Calculated properties

MgZn<sub>3</sub>Se<sub>4</sub> (space group P-43m), Sb on the Zn site (Sb<sub>Zn</sub>), alloy with ordered site occupancies | r2SCAN meta-GGA | Bader charge on Sb for defect charge state q = +2 1.08 e | Bader charge on Sb for defect charge state q = +1 1.01 e | Bader charge on Sb for defect charge state q = 0 0.67 e | Bader charge on Sb for defect charge state q = -1 0.44 e